According to r2SCAN, Mn2Fe3Al4 (I4/mmm) has a volume of 13.0 Å³/atom.